When an In atom (bonded to 5 O; 3.08 Å from the defect) at interstitial H (charge -1; as H on metal; nearest metals Zn at 1.8 Å, In at 1.9 Å, In at 2.8 Å, Ga at 2.8 Å and In at 3.1 Å) in low-density amorphous structure of InGaZnO4 at 5.24 grams per cubic centimetre is calculated with HSE06 on r2SCAN geometries (remark: such values missed their lab check, which had only other elements; a learned potential made the glass; usually not the lowest form at this charge), the ¹¹⁵In quadrupole coupling C_Q (eQV_zz/h) is -238 MHz.